* SnSi7C8 (space group Pm), neutral interstitial silicon, 32-atom simulation cell: GFN1-xTB (tight binding) (remark: doubtful) computed widest gap near the Fermi level 0.474 eV
* Li3Al2GaO6 (space group C2/m), neutral gallium on the aluminum site, 48-atom simulation cell: HSE06@PBE computed widest gap near the Fermi level 7.029 eV, computed gap between filled and empty levels 7.029 eV